First-principles data

formula, space group, system, method, remark, result
NaAuBr2, R-3m, -, HSE06, -, m_e* 0.44 m_e
ZnPdYGe₂, "I4̄m2, No. 119", "Al dopant on a Ge site, 1 out of 10", HSE06, -, DOS near E_F (about ±0.4 eV) 0.188 states/eV per atom
InAu₂Mg₃, "Pmc2₁, No. 26", "Zn dopant on an In site, 1 out of 4", PBEsol, doubtful, substitutional energy 0.20 eV
(101̄1)-oriented AlGa₂La₄ surface, "R3̄m, No. 166", 8.8 Å thin film, HSE06, -, theoretical bandgap energy 0.00 eV
TaZrSeTe₃, "P3m1, No. 156", "neutral Te antisite on the Ta site, simulation box of 24 atoms", r2SCAN+D3(BJ), -, DOS near E_F (about ±0.4 eV) 0.413 states/eV per atom
Ga₂Au₄Mg₂Sr₃, "P3̄m1, No. 164", "neutral Au vacancy (4-fold site), 33-atom simulation cell, with respect to the elemental phases", r2SCAN, -, E_form 1.66 eV
Pd₂LaSrAs₂, "P3̄m1, No. 164", -, r2SCAN, -, formation enthalpy -1.28 eV/atom
Al₄ZnMgO₈, "Amm2, No. 38", -, HSE06, doubtful: it includes the strain energy of another functional's geometry, ΔH_mix relative to MgAl₂O₄ (Cmcm) and ZnAl₂O₄ (Cmcm) -0.024 meV per atom